{"formula": "SiO₂ (amorphous, 4.1 surface OH per nm²)", "case": "Zr atom (in C4H12N2Zr; bonded to 2 N, and to 2 O of the surface) of the adsorbed product of the step O-H* + O-Zr(NMe2)3* → (O)2Zr(NMe2)2* + HNMe2 (earlier: Zr(NMe2)4 binds at O-H and loses NMe2 as HNMe2), coverage 0.69 per nm²", "xc": "r2SCAN ΔSCF on r2SCAN+rVV10 geometries", "remark": "its lab check passed, but had no case like this; one small patch, and a learned potential made the glass; the surface is metastable, as it has a lower form; its calibration, in a metal, may not carry over; the product may have lower forms; less sure for a transition metal in a compound", "Zr 3d5/2 core-electron binding energy (CEBE) from the adsorbate-free substrate's vacuum level on a scale anchored to one measured line [eV]": 186.77}
{"formula": "H at a (101̄1)[12̄10] STGB in hcp Ru", "case": "1.52 solute atoms per nm²", "xc": "RPBE", "remark": "the same calculation in r2SCAN missed its lab check", "segregation energy at the most favorable segregation site, referenced to the lowest-energy bulk Ru site (negative means segregation is favorable) [eV]": -0.06}
{"formula": "junction of (110)-oriented bcc Mo with (111)-oriented fcc Ir", "case": "mean of 3 small samples, listed from the bottom up, matched at 14:15 surface cells, strained by up to 1.1%, each crystal's close-packed rows turned from the last one's by 11°, with about 25% of the atoms exchanged at random between the two interfacial planes", "xc": "r2SCAN + Landauer transport", "remark": "this method missed its lab check on sharp joins of pure metals; the mixing is imposed, and needn't be stable", "ASR (area-specific resistance) [fΩ m²]": 0.970}
{"formula": "aqueous-phase reaction between H₂O and SiH(OSiH₃)₃ forming Si(OH)(OSiH₃)₃ and H₂", "case": "undissociated molecules at 1 mol/L in pure water, no explicit solvent", "xc": "LC-ωPBE-D3(BJ)/SMD//B3LYP-D4", "remark": "checked against only a few measurements", "Gibbs free energy of reaction at 25 °C [kJ mol⁻¹]": -81.6}